Calculated properties

When K2Pu3O6 [C2/m] is calculated with r²SCAN+U, the nearest-neighbour bond length d(Pu–O) is 2.22 Å and the nearest-neighbour bond length d(K–O) is 2.84 Å.
When ScNi₄Pt [F-43m] is calculated with r2SCAN, the shortest Ni–Ni bond length is 2.35 Å, the nearest-neighbour bond length d(Ni–Pt) is 2.78 Å and the nearest-neighbour bond length d(Sc–Ni) is 2.78 Å.
We ran r2SCAN on NZP-type sodium zirconium arsenate and found that its nearest-neighbour bond length d(As–O) is 1.68 Å, its nearest-neighbour bond length d(Zr–O) is 2.05 Å and its nearest-neighbour bond length d(Na–O) is 2.49 Å.
We ran r2SCAN on dilithium chromate [R-3] and found that its nearest-neighbour bond length d(Cr–O) is 1.64 Å and its nearest-neighbour bond length d(Li–O) is 1.93 Å.
When Na₆OTe₂ [P-3m1] is calculated with r2SCAN, the nearest-neighbour bond length d(Na–O) is 2.27 Å and the nearest-neighbour bond length d(Na–Te) is 3.25 Å.
We ran r2SCAN on Zr₃RhAl₃ [Cmcm] and found that its nearest-neighbour bond length d(Rh–Al) is 2.44 Å, its shortest Al–Al bond length is 2.57 Å and its nearest-neighbour bond length d(Zr–Al) is 2.86 Å.
When C₂₀H₁₂FIO₂S [P-1] is calculated with r²SCAN+rVV10, the nearest-neighbour bond length d(C–H) is 1.08 Å, the nearest-neighbour bond length d(C–F) is 1.34 Å, the nearest-neighbour bond length d(C–O) is 1.36 Å, the shortest C–C bond length is 1.38 Å, the nearest-neighbour bond length d(O–S) is 1.49 Å and the nearest-neighbour bond length d(C–I) is 2.10 Å.
We ran r2SCAN on V₂Ni₃Si [P6₃/mmc] and found that its nearest-neighbour bond length d(Ni–Si) is 2.29 Å and its shortest V–V bond length is 2.66 Å.
When Ba₂Cu₃O₄Br₂ [I4/mmm] is calculated with r²SCAN+U, the nearest-neighbour bond length d(Cu–O) is 1.94 Å, the nearest-neighbour bond length d(Ba–O) is 2.76 Å and the nearest-neighbour bond length d(Ba–Br) is 3.29 Å.
When Sr3Zn2In4 [C2/m] is calculated with r2SCAN, the nearest-neighbour bond length d(Zn–In) is 2.72 Å, the nearest-neighbour bond length d(Sr–Zn) is 3.41 Å and the nearest-neighbour bond length d(Sr–In) is 3.42 Å.
We ran r2SCAN on HfSnSi₂O₇ [C2] and found that its nearest-neighbour bond length d(Si–O) is 1.63 Å, its nearest-neighbour bond length d(Hf–O) is 2.04 Å and its nearest-neighbour bond length d(Sn–O) is 2.24 Å.
When AgInZrBr₆ [P-31c] is calculated with r²SCAN+rVV10, the nearest-neighbour bond length d(Zr–Br) is 2.64 Å, the nearest-neighbour bond length d(Ag–Br) is 2.85 Å and the nearest-neighbour bond length d(In–Br) is 3.19 Å.
When Na₂UTiTe₄ [P2/m] is calculated with r²SCAN+rVV10, the nearest-neighbour bond length d(Ti–Te) is 2.92 Å, the nearest-neighbour bond length d(U–Te) is 3.06 Å and the nearest-neighbour bond length d(Na–Te) is 3.11 Å.
We ran r2SCAN on In5GaSn4 [P4/mmm] and found that its nearest-neighbour bond length d(Ga–Sn) is 2.96 Å, its shortest In–In bond length is 3.01 Å and its nearest-neighbour bond length d(In–Sn) is 3.22 Å.
We ran r²SCAN+U on perovskite strontium plutonate and found that its nearest-neighbour bond length d(Pu–O) is 2.23 Å and its nearest-neighbour bond length d(Sr–O) is 2.51 Å.
We ran r2SCAN on LaIrAs [P6₃/mmc] and found that its nearest-neighbour bond length d(Ir–As) is 2.46 Å and its nearest-neighbour bond length d(La–Ir) is 3.25 Å.